{"formula": "cubic diamond (C)", "case": "selenium–vacancy pair moving on the carbon sublattice, path: the lowest for long-range travel, charge 0", "xc": "DFT (PBEsol)", "remark": "depends on the cell's size; a rival form or path lies close; the same calculation in r2SCAN missed its lab check", "migration volume (positive if pressure raises the barrier) [Å^3]": 4.4, "rate of change of the diffusion barrier with equibiaxial tensile strain in the (001) plane, lowest value over orientations [meV/%]": -457, "biaxial strain sensitivity of the activation energy for migration, (001) plane, tension positive, signed maximum over orientations [meV/%]": 65, "minimum strain derivative of the migration barrier over orientations, uniaxial stress along [110] (tensile strain positive) [meV/%]": -309, "(∂E_m/∂ε)_max over orientations, uniaxial stress along [110], tension positive [meV/%]": 242}
{"formula": "θ-Al₂O₃", "sg": "C2/m", "case": "oxygen divacancy, charge state +1, total spin 1/2, O sites with CN = 3 (avg. O–Al 1.83 Å) and CN = 3 (avg. 1.79 Å), point group ≈ C1", "xc": "r2SCAN on HSE06 geometries", "remark": "this charge is never the stable one", "summed spin population Σρ(Al) [electrons]": 0.71, "summed spin population Σρ(O) [electrons]": 0.29}
{"formula": "aqueous conversion of [Sn(HPO4)(OH)(H2O)]⁻ (distorted trigonal pyramidal, singlet, ligand bound by 1 phosphoryl O, protonated at phosphoryl O) to [Sn(H2PO4)(OH)2]⁻ (trigonal pyramidal, singlet, ligand bound by 1 phosphoryl O, protonated at phosphoryl O ×2)", "case": "balanced by liquid water; ligand, in any protonation state: phosphate", "xc": "PBE0-D3(BJ)/SMD//B3LYP-D4 with no outer waters", "remark": "not checked against measurements", "standard ΔG at 25 °C [kJ/mol]": -5.5}
{"formula": "amorphous-phase InGaZnO₄", "case": "O atom (bonded to 2 In and 1 Zn; 2.97 Å from the defect) at an O vacancy holding one H (charge -1; as H on metal; the missing O was bonded to 1 In, 2 Ga and 1 Zn; nearest metals Zn at 1.9 Å, Ga at 1.9 Å, In at 2.5 Å, Ga at 2.9 Å and Ga at 3.1 Å)", "xc": "LAK on r2SCAN geometries", "remark": "such values missed their lab check; a learned potential made the glass; it may ionize in a larger cell; metals trap two of the electrons, and in HSE06 such forms are almost never as stable as charge +1; includes a lasting rearrangement of the glass", "nuclear quadrupole coupling constant C_Q of ¹⁷O [MHz]": 4.56}
{"formula": "antipolar orthorhombic (Pbca) Hf0.5Zr0.5O2 with Ba on 3.12% of the cation sites and compensating vacancies on 1.56% of the O sites", "case": "clamped to the polar phase's (001) plane at +1% biaxial strain, in its own lowest orientation, one quasi-random Zr16Hf15BaO63 cell", "xc": "r2SCAN+rVV10", "remark": "not checked against measurements", "calculated band gap (counting any defect levels) [eV]": 4.39}
{"formula": "wurtzite Al0.75Sc0.25N with Be on 2.08% of the cation sites and O on 2.08% of the anion sites", "case": "stress-free, one quasi-random Al35Sc12BeN47O cell, uniform polarization reversal through the layered hexagonal structure", "xc": "DFT (r2SCAN)", "remark": "not checked against measurements", "ferroelectric switching barrier [meV per formula unit]": 130.2, "energy difference between the reversed and initial states at fixed dopant positions [meV per formula unit]": 5.3, "spontaneous polarisation along c, taken as half the switched charge [μC/cm2]": 116.2}
{"formula": "V_In + 2H near the interface of a-Al₂O₃ on bixbyite In₂O₃(001)", "case": "at a depth of 3.7 Å from interface 1 in bixbyite In₂O₃", "xc": "DFT (r2SCAN)", "remark": "one site in one model; a metastable level in HSE06; the same calculation in HSE06 missed its lab check", "E_V-referenced ε(+2/+1) of bixbyite In₂O₃ [eV]": 0.66}
{"formula": "conversion of Si(NH₂)₃(OSiH₃) and H₂O₂ to Si(NH₂)₃(OOH) and SiH₃(OH) in an aqueous medium", "case": "1 mol dm⁻³ in pure water, undissociated forms, no explicit solvent", "xc": "ωB97M-V/SMD//B3LYP-D4", "remark": "checked against only a few measurements", "reaction free energy at 25 °C [kJ/mol]": 20.8, "change in electronic energy on reaction [kJ/mol]": 28.0}
{"formula": "Cu diffusion along the coincidence interface of Ru(0001) with N-terminated TiN(111)", "case": "matched at 16:13 surface cells, rotated by 13.9°, TiN strained by 0.3% and 0.3%", "xc": "RPBE", "remark": "the same calculation in r2SCAN missed its lab check; an idealized interface; not relaxed in its magnetic state", "total activation energy for diffusion along [2-1-10] [eV]": 2.84, "total activation energy for diffusion along [01-10] [eV]": 2.84, "activation energy difference relative to bulk diffusion, along the easiest direction [eV]": -1.59, "Q_gb,min − Q_bulk + E_seg [eV]": -2.34}
{"formula": "aqueous Ge(OH)₃-OGe(OH)₃ + HF reaction (Ge–O cleavage, GeO₂ cluster model)", "case": "1 extra explicit H2O, etchant concentration 1 mol/L, stepwise via adduct", "xc": "LC-ωPBE-D3(BJ)/SMD//B3LYP-D4", "remark": "this method missed its lab check; in ωB97M-V/SMD it lies below a neighboring minimum, so is no barrier from that side", "Gibbs energy ΔG of transition state 2 (transfer of hydrogen) relative to the infinitely separated reactants at 25 °C [kJ/mol]": 19.8}
{"formula": "Ta-substituted CoSi₂(110) (one Co replaced in the terminating Co/Si plane)", "xc": "RPBE on rescaled rev-vdW-DF2 geometries", "remark": "the same calculation in rev-vdW-DF2 missed its lab check on pure metals", "E_sub (Ta from Ta(s), Co to FM Co(s)) [eV]": 1.37}
{"formula": "Ni at the (10-13)[1-210] symmetric tilt grain boundary in hcp Ru", "case": "substituting on the most compressed Ru site, one solute atom per 0.67 nm²", "xc": "DFT (r2SCAN)", "remark": "this method missed its lab check", "energy of the segregated solute minus that of the solute on a substitutional site in bulk Ru [eV]": -0.44}
{"formula": "amorphous InZnO_x (In/Zn = 5/1)", "case": "O atom (bonded to 4 In at 2.17 to 2.43 Å), quenched, defect-free, sample ID 6", "xc": "LAK on r2SCAN geometries", "remark": "such values missed their lab check; a learned potential made the glass", "nuclear quadrupole coupling constant C_Q of ¹⁷O [MHz]": 2.61}
{"formula": "6-atom Mg cluster on α-SiO₂(101) (cristobalite) with a surface F density of 4.9 nm⁻²", "case": "lowest-energy isomer identified, without surface reaction", "xc": "HSE06+D3(BJ)//r2SCAN+rVV10", "remark": "the same calculation in r2SCAN+rVV10 missed its lab check", "E_b/n relative to isolated adatoms (positive = attractive) [eV]": 0.25, "energy released per atom on forming the adsorbed cluster from free gas-phase atoms (positive if exothermic) [eV]": 0.52, "energy to split into supported clusters of 4 and 2 atoms [eV]": 0.54}
{"formula": "W/o-ZrO₂/W stack in short circuit ((001)-oriented Pca2_1 film, (110)-oriented metal)", "case": "8 cation planes thick, bcc W strained to fit the film, abrupt single-domain model, polarization counted from cubic fluorite, with 1/2 O removed for each outermost cation at its top interface", "xc": "r2SCAN+rVV10", "remark": "not checked against measurements", "Δ[(φ_n,top + φ_n,bottom)/2] between polarization states (up − down) [eV]": -0.20, "energy of the up-polarized state relative to the down-polarized state [J m-2]": 0.21, "first-order estimate of the voltage applied to the top electrode for equal stability of both polarities [V]": -0.19}
{"formula": "Al(CH₃)₃Cl_ads → Al(CH₃)₃_ads + Cl_ads on aluminum-terminated Ni₂Al₃(10-11)", "xc": "r2SCAN+rVV10//rev-vdW-DF2", "remark": "this method puts whole depositions too far uphill", "reaction energy relative to isolated adsorbed species, without coadsorbate interactions [eV]": -0.34}